Calculated properties

According to PBEsol with independent particles and HSE06's gap, at long wavelengths, Cd2B5O9I·H2O in P1 (gap: HSE06, wavelength: 532, thickness: 500) has an index of refraction n(λ → ∞) at the independent-particle level of 1.87 and a static birefringence Δn (IPA) of 0.051. According to DFT-HSE06, OsSbTe in P2_1/c has a computed bandgap of 1.42 eV.